Crystal & Space group & System & Method & Remark & Result \\
\hline
dimolybdenum nitride (Mo2N) & R-3m & (10-11)-oriented surface, t_film = 12.2 Å & PBEsol & - & density of states within about 0.2 eV of the Fermi level 0.612 states/eV per atom \\
NbSSe & P-3m1 & ultrathin sheet, 2 layers thick & optB88-vdW & - & density of states within about 0.2 eV of the Fermi level 0.885 states/eV per atom \\
phi-AgIn2 (101) & I4/mcm & t_film = 13.4 Å & PBE & doubtful & density of states within about 0.2 eV of the Fermi level 0.428 states/eV per atom \\
Zr2Ni (101) & I4/mcm & t_film = 10.0 Å & PBEsol & - & density of states within about 0.2 eV of the Fermi level 1.156 states/eV per atom \\
ZnSiCS & R3m & ultrathin sheet, 5 layers thick & PBE+D3(BJ) & - & density of states within about 0.2 eV of the Fermi level 0.221 states/eV per atom \\
face-centered cubic palladium & - & - & LDA (VWN) & doubtful: the average over energy may be far from the value at the Fermi level itself, and can even change the other way & density of states within about 0.2 eV of the Fermi level 2.141 states/eV per atom \\
Ti2HfCN2 & Imm2 & - & PBE & - & density of states within about 0.2 eV of the Fermi level 0.364 states/eV per atom \\
C49-titanium disilicide (001) & - & t_film = 5.3 Å & rSCAN & - & density of states within about 0.2 eV of the Fermi level 0.471 states/eV per atom \\
WPtPd (100) & Imm2 & t_film = 5.5 Å & PBE & - & density of states within about 0.2 eV of the Fermi level 0.529 states/eV per atom \\
metallic silver (Ag) & - & film, in (111) orientation,, around 9 angstroms thick, outermost silver swapped out for iron & PBE & - & density of states within about 0.2 eV of the Fermi level 1.236 states/eV per atom; spin polarisation near the Fermi level -76.43 %; largest spin moment on one atom 3.089 μB \\
FeCo2Ni3 (110) & P4mm & t_film = 5.2 Å & AM05 & - & density of states within about 0.2 eV of the Fermi level 1.452 states/eV per atom; spin polarisation near the Fermi level -72.20 %; largest spin moment on one atom 3.005 μB \\
AuCuSb2 & - & (10-10) film, about 11 Å thick, with In for the outermost Sb & LDA & doubtful & density of states within about 0.2 eV of the Fermi level 0.392 states/eV per atom \\
Fe3Co & Cmmm & (010) surface, 8.1 Å film & PBEsol & - & density of states within about 0.2 eV of the Fermi level 0.902 states/eV per atom; spin polarisation near the Fermi level -48.53 %; largest spin moment on one atom 2.753 μB \\
MgZn & Pmmn & - & PBE & - & density of states within about 0.2 eV of the Fermi level 0.308 states/eV per atom; mean Fermi velocity 10.08 10⁵ m/s \\
Hf4ZrC5 & C2/m & - & PBE & - & density of states within about 0.2 eV of the Fermi level 0.140 states/eV per atom \\
CeSn3 & - & film, in (111) orientation,, ~8 Å thick & LDA & - & density of states within about 0.2 eV of the Fermi level 2.059 states/eV per atom \\
niobium diarsenide (NbAs2) & C2/m & (110)-oriented surface, t_film = 9.3 Å & MS2 & - & density of states within about 0.2 eV of the Fermi level 0.402 states/eV per atom \\
Nb2CN (110) & P4/mmm & t_film = 4.4 Å & PBEsol & - & density of states within about 0.2 eV of the Fermi level 0.620 states/eV per atom \\
TiMo & Cmmm & - & PBE & - & density of states within about 0.2 eV of the Fermi level 1.226 states/eV per atom; mean Fermi velocity 4.335 10⁵ m/s \\
cubic scandium(III) nitride (110) & - & t_film = 7.9 Å & PBEsol & - & density of states within about 0.2 eV of the Fermi level 0.123 states/eV per atom \\
PtPdSi2 (010) & Pmc2_1 & t_film = 12.2 Å & PBE & - & density of states within about 0.2 eV of the Fermi level 0.446 states/eV per atom \\
WMo2 (10-10) & P-3m1 & t_film = 11.5 Å & LDA & - & density of states within about 0.2 eV of the Fermi level 0.693 states/eV per atom \\
MgHgS2 (110) & P4/mmm & t_film = 13.6 Å & r2SCAN & - & density of states within about 0.2 eV of the Fermi level 0.160 states/eV per atom \\
BaNi2As2 & C2/m & (001) surface, 7.8 Å film & optB88-vdW & - & density of states within about 0.2 eV of the Fermi level 0.526 states/eV per atom \\